DFT results

compound  theory  remark  result
cubic strontium titanate (110)/cubic potassium magnesium fluoride (110) heterointerface, fit 2  r²SCAN+rVV10 with HSE06 band edges  -  VBO (SrTiO3 − KMgF3) 3.36 eV; CBO (SrTiO3 − KMgF3) -3.10 eV
B3 beryllium telluride (110)/cubic silicon (100) heterointerface, fit 4  r²SCAN+rVV10 with HSE06 band edges  -  VBO (BeTe − Si) -0.572 eV; CBO (BeTe − Si) 0.696 eV
cubic lead sulfide (100)/rhombohedral LaCuO2 (01-12) heterointerface  r²SCAN+rVV10 with HSE06 band edges  -  VBO (PbS − LaCuO2) 1.22 eV; CBO (PbS − LaCuO2) -2.15 eV
palmierite-type strontium orthovanadate (0001)/hexagonal barium nickelate (10-10) heterointerface  r²SCAN+rVV10 with HSE06 band edges  -  VBO (Sr3V2O8 − BaNiO3) 0.152 eV; CBO (Sr3V2O8 − BaNiO3) 2.19 eV
F-43m SiGe(110) on R-3m CuInO2(11-20)  r²SCAN+rVV10 with HSE06 band edges  -  VBO (SiGe − CuInO2) 1.00 eV; CBO (SiGe − CuInO2) 0.323 eV
cubic platinum diphosphide (100)/t-HfO2 (001) heterointerface  r²SCAN+rVV10 with HSE06 band edges  -  VBO (PtP2 − HfO2) 3.78 eV; CBO (PtP2 − HfO2) -0.763 eV
rhombohedral Ba2NF (10-14)/tetragonal InGaAs2 (100) [zincblende (110)] heterointerface  r²SCAN+rVV10 with HSE06 band edges  -  VBO (Ba2NF − InGaAs2) -0.534 eV; CBO (Ba2NF − InGaAs2) 0.746 eV
cubic calcium oxide (100)/low-pressure magnesium boron nitride (10-12) heterointerface  r²SCAN+rVV10 with HSE06 band edges  -  VBO (CaO − Mg3BN3) -1.32 eV; CBO (CaO − Mg3BN3) 1.42 eV
cubic scandium nitride (100)/cubic SnF3 (100) heterointerface  r²SCAN+rVV10 with HSE06 band edges  -  VBO (ScN − SnF3) 2.40 eV; CBO (ScN − SnF3) -0.646 eV
cubic gallium nitride (111)A/hexagonal molybdenum ditelluride (0001) heterointerface, fit 2  r²SCAN+rVV10 with HSE06 band edges  -  VBO (GaN − MoTe2) -1.98 eV; CBO (GaN − MoTe2) -0.186 eV
trigonal cadmium metaarsenate (10-11)/tetragonal tin dioxide (100) heterointerface, fit 2  r²SCAN+rVV10 with HSE06 band edges  -  VBO (CdAs2O6 − SnO2) 0.125 eV; CBO (CdAs2O6 − SnO2) 1.49 eV
triclinic Te3SeO8 (001)/cubic ErAuSn (110) heterointerface  r²SCAN+rVV10 with HSE06 band edges  4f levels left out  VBO (Te3SeO8 − ErAuSn) -2.27 eV; CBO (Te3SeO8 − ErAuSn) 1.62 eV
I4/mmm Sr2ZnN2(001) on I-43m Ca4Al6O13(100)  r²SCAN+rVV10 with HSE06 band edges  -  VBO (Sr2ZnN2 − Ca4Al6O13) 3.78 eV; CBO (Sr2ZnN2 − Ca4Al6O13) -0.200 eV
cubic calcium telluride (100)/tetragonal copper gallium sulfide (110) heterointerface  r²SCAN+rVV10 with HSE06 band edges  -  VBO (CaTe − CuGaS2) 0.327 eV; CBO (CaTe − CuGaS2) 0.168 eV
cubic silicon (110)/orthorhombic cesium lead bromide (010) heterointerface, fit 2  r²SCAN+rVV10 with HSE06 band edges  -  VBO (Si − CsPbBr3) -0.0594 eV; CBO (Si − CsPbBr3) -0.611 eV
tetragonal Si3Ge (210) [diamond structure (310)]/1:2 ordered perovskite barium magnesium niobate (01-11) heterointerface  r²SCAN+rVV10 with HSE06 band edges  -  VBO (Si3Ge − Ba3MgNb2O9) 3.27 eV; CBO (Si3Ge − Ba3MgNb2O9) -0.165 eV